Calculated properties

HfSeTe, nanosheet; r2SCAN; ionization potential: 5.0 eV